DFT results

r2SCAN+rVV10 shifted to the HSE06 gap run on C18H14N2O5 (Cmc21) finished: long-wavelength refractive index = 1.86, optical dielectric constant = 3.47, n(589 nm) = 1.96, birefringence in the long-wavelength limit = 0.569, birefringence Δn at 589 nm = 0.737, reciprocal dispersive power = 9.7
r2SCAN meta-GGA run on Sn6PdSr (Amm2) finished: resistivity–mean free path product along the worst axis = 23.0 ×10⁻¹⁶ Ω m²
r2SCAN meta-GGA run on La2BeSiN (P21/m) finished: ε_1 at 633 nm = 4.9, imaginary part of the dielectric constant at a wavelength of 633 nm = 11
r2SCAN meta-GGA run on Ag2BeGeSe4 (I-4) finished: hole effective mass in the ab plane = 0.93 m₀, m_h* (∥ c) = 0.49 m₀
r2SCAN+rVV10 run on (NH4)4Rh(NO3)Cl6 (R32) finished: hole effective mass in the ab plane = 5.6 m₀
r2SCAN meta-GGA run on Pd5CaB2 (Immm) finished: resistivity–mean free path product along the worst axis = 28.6 ×10⁻¹⁶ Ω m²
r2SCAN meta-GGA run on Al2FeSe3S (P1) finished: Pugh's ratio B/G = 1.80, longitudinal sound velocity = 4.45 km s⁻¹, sound velocity v_T (shear mode) = 2.52 km s⁻¹, Debye sound velocity v_D = 2.80 km s⁻¹, T_D = 290 K, minimum lattice thermal conductivity = 0.64 W/m·K
r2SCAN meta-GGA run on Pd6ScLa (P4/mmm) finished: shear modulus μ = 52.7 GPa, Young modulus = 140 GPa, Poisson's ratio ν = 0.33, crystal density = 9.98 g/cm^3, bulk modulus under hydrostatic loading = 135 GPa, A_U = 0.13